{"compound": "Hg2SeTe", "space_group": "P3m1", "method": "Stillinger-Weber (force field)", "bulk modulus B0 [GPa]": 46}
{"compound": "Ti3MoGe4", "space_group": "R3", "method": "MACE-MPA-0 (machine-learned potential)", "bulk modulus B0 [GPa]": 151}
{"compound": "NbPbSr2O6", "space_group": "P4mm", "method": "DFT-PBEsol", "remark": "doubtful: it includes the strain energy of another functional's geometry", "relative total energy (P4/mmm phase taken as zero) [meV per atom]": -27.15}
{"compound": "In5P2As3", "space_group": "Imm2", "system": "+0.75% biaxial strain in the (010) plane", "method": "PET-OMat-S (machine-learned potential)", "mean atomic volume [Å³/atom]": 28.6}
{"compound": "Ti3CaBa2O9", "space_group": "Cmm2", "method": "DFT-PBEsol", "mean atomic volume [Å³/atom]": 12.4}
{"compound": "Sn2Si4C3Ge3", "space_group": "P3m1", "system": "+0.8% uniaxial deformation along [1-100]", "method": "DFT-r2SCAN", "density of states within about 0.4 eV of the Fermi energy [states/eV per atom]": 0.154}
{"compound": "KScSn2O6", "space_group": "Pmm2", "method": "DFT-PBE", "remark": "doubtful", "hole conductivity effective mass (directional harmonic mean) [m0]": 3.140}
{"compound": "RuTiZrSr3O9", "space_group": "P3m1", "method": "DFT-PBEsol", "unit cell dimension a [Å]": 5.610, "unit-cell edge length c [Å]": 6.890, "volumetric mass density [g/cm^3]": 5.721, "mean nearest-neighbour distance [Å]": 2.118, "d_min(Ru–first shell) [Å]": 1.947, "longest Ru bond length in the first coordination shell [Å]": 1.971}
{"compound": "Ni2LuB2C", "space_group": "I4/mmm", "system": "-0.75% uniaxial deformation along [110]", "method": "DFT-PBEsol", "mean atomic volume [Å³/atom]": 10.2}
{"compound": "TaNbAsP", "space_group": "P3m1", "system": "+1.2% shear strain between [11-20] and [0001]", "method": "DFT-PBE", "mean nearest-neighbour distance [Å]": 2.552, "d_min(As–first shell) [Å]": 2.619, "longest As bond length in the first coordination shell [Å]": 2.655}
{"compound": "AlIn3Sb2Bi2", "space_group": "Fmm2", "system": "+2% uniaxial strain along [010], other dimensions held", "method": "MACE-MPA-0 (machine-learned potential)", "E_strain [meV per atom]": 1.475, "uniaxial stress (tension positive) [GPa]": 0.738}
{"compound": "Sn2MoS2Se4", "space_group": "P-3m1", "method": "rev-vdW-DF2", "mean atomic volume [Å³/atom]": 23.1}
{"compound": "GeSiO4", "space_group": "C2", "system": "biaxially strained by +1.5% in the (001) plane, cell otherwise fixed", "method": "PET-OMat-S (machine-learned potential)", "E_strain [meV per atom]": 1.661, "mean in-plane normal stress in the tension-positive convention [GPa]": 1.052}
{"compound": "Mo2NbTa", "space_group": "Cmm2", "method": "DFT-r2SCAN", "density of states within about 0.2 eV of the Fermi energy [states/eV per atom]": 0.631, "average Fermi velocity [10⁵ m/s]": 6.205}
{"compound": "WSTe", "system": "sheet", "method": "r2SCAN+rVV10", "remark": "doubtful", "VBM depth below vacuum [eV]": 4.46}
{"compound": "Sn3Ge3Si2", "space_group": "P3m1", "method": "GFN1-xTB (tight binding)", "elastic stiffness coefficient c44 [GPa]": 20.16}
{"compound": "AlIn3Sb3As", "space_group": "Pmmm", "method": "PET-MAD-S 1.6 (machine-learned potential)", "lowest optical phonon frequency at Γ (imaginary shown as negative) [1/cm]": 31.45}
{"compound": "TiMgSe3", "space_group": "P4mm", "method": "r2SCAN+D3(BJ)", "enthalpy of formation [eV per atom]": -0.97}
{"compound": "Pt4S3Se5", "space_group": "P3m1", "system": "P3m1 ordered phase, 12% dissimilar pairs", "method": "r2SCAN+D3(BJ)", "energy per atom referenced to the P3m1-ordered phase with 25% unlike pairs [meV per atom]": 0.495}
{"compound": "V2WMoS8", "space_group": "Pmm2", "method": "PBE+D3(BJ)", "remark": "doubtful", "density of states within about 0.4 eV of the Fermi energy [states/eV per atom]": 0.456}
{"compound": "Ga3PSb2", "space_group": "Imm2", "system": "-2.4% biaxial strain in the (010) plane", "method": "DFT-r2SCAN", "theoretical band-gap energy [eV]": 0.49}
{"compound": "Ti3Ba3O8", "space_group": "C2/m", "system": "+2% uniaxial deformation along [100]", "method": "PET-OMat-S (machine-learned potential)", "mean atomic volume [Å³/atom]": 14.5}
{"compound": "MoWO6", "space_group": "Cmcm", "system": "Cmcm ordered phase, 100% dissimilar pairs", "method": "DFT-PBEsol", "mean atomic volume [Å³/atom]": 13.9}
{"compound": "farringtonite Mg3P2O8", "space_group": "P2_1/c", "system": "+3% shear, axes [100] and [010]", "method": "PET-MAD-S 1.6 (machine-learned potential)", "E_strain [meV per atom]": 1.274, "shear stress τ [GPa]": 1.212}